With LDA, we obtain for In₉SnBi₂ [#123] ((001) in-plane biaxial strain of +1%, no out-of-plane cell relaxation) a density of electronic states g(E) within roughly 0.4 eV on either side of the Fermi level of 0.505 states/eV per atom.
Calculations on Nb₆Pt₇ [#166] with GGA-PBEsol yield a density of electronic states g(E) within roughly 0.4 eV on either side of the Fermi level of 0.849 states/eV per atom.
With PBEsol+SOC, we obtain for Be8HfTi3 [Fmmm] (on the lattice of Be8HfZr3) a density of electronic states g(E) within roughly 0.4 eV on either side of the Fermi level of 0.694 states/eV per atom.
With r2SCAN+rVV10, we obtain for Ge2Te3 [Pnma] a density of electronic states g(E) within roughly 0.4 eV on either side of the Fermi level of 0.130 states/eV per atom.
With r²SCAN, we obtain for RuRh₂In₃ [#139] (ε_biax = +2.25% in the (001) plane) a density of electronic states g(E) within roughly 0.4 eV on either side of the Fermi level of 0.336 states/eV per atom, a strain energy E_s of 12.73 meV per atom and an average in-plane stress (tensile positive) of 5.570 GPa.
With r2SCAN+rVV10, we obtain for ordered Hf₀.₈Zr₀.₂Se₁.₆Te₀.₄ [#156] (at 8 gigapascals) a density of electronic states g(E) within roughly 0.4 eV on either side of the Fermi level of 0.175 states/eV per atom.
With MS2, we obtain for Hf₃NbO₈ [#115] (ε_biax = -1.5% in the (001) plane) (remark: doubtful: the average over energy may be far from the value at the Fermi level itself, and can even change the other way) a density of electronic states g(E) within roughly 0.4 eV on either side of the Fermi level of 0.322 states/eV per atom.
Calculations on Hg6S2SeTe3 [C2/m] with revTPSS yield a density of electronic states g(E) within roughly 0.4 eV on either side of the Fermi level of 0.472 states/eV per atom.
Calculations on HfNb₂Ta₆C₆ [#71] with AM05 yield a density of electronic states g(E) within roughly 0.4 eV on either side of the Fermi level of 0.427 states/eV per atom.
With r²SCAN, we obtain for SnHg₂Zn₃Se₆ [#5] a density of electronic states g(E) within roughly 0.4 eV on either side of the Fermi level of 0.137 states/eV per atom.
Calculations on ordered ScHf₂.₅Zr₀.₅N₄ [#139] with r2SCAN-L yield a density of electronic states g(E) within roughly 0.4 eV on either side of the Fermi level of 0.288 states/eV per atom.
With r²SCAN, we obtain for Tl-2212 (Ba₂CaCu₂Tl₂O₈) (+0.8% strain applied along the [100] axis) a density of electronic states g(E) within roughly 0.4 eV on either side of the Fermi level of 0.139 states/eV per atom, a strain energy E_s of 0.288 meV per atom and an applied uniaxial stress (σ > 0 for tension) of 1.006 GPa.
With GGA-PBEsol, we obtain for MgCuMo2O8 [P2] a density of electronic states g(E) within roughly 0.4 eV on either side of the Fermi level of 0.227 states/eV per atom, a spin polarization near E_F of -73.52 % and a largest local magnetic moment (spin contribution) of 0.599 μB.
Calculations on Fe3Pt8 [C2/m] with GGA-PBEsol yield a density of electronic states g(E) within roughly 0.4 eV on either side of the Fermi level of 0.998 states/eV per atom, a spin polarization near E_F of -12.03 %, a G_VRH of 91.55 GPa, a Young's modulus (Voigt–Reuss–Hill average) of 244.9 GPa, a largest local magnetic moment (spin contribution) of 3.164 μB and a ν_VRH of 0.338.
With vdW-DF2, we obtain for V₃Ti₂Se₇Te₃ [#156] (at the lattice parameters of Hf₃Ti₂Se₇Te₃) a density of electronic states g(E) within roughly 0.4 eV on either side of the Fermi level of 0.760 states/eV per atom, a spin polarization near E_F of 57.63 % and a largest local magnetic moment (spin contribution) of 1.405 μB.
Calculations on ScSb₂ [#129] with PBEsol+SOC yield a density of electronic states g(E) within roughly 0.4 eV on either side of the Fermi level of 0.577 states/eV per atom.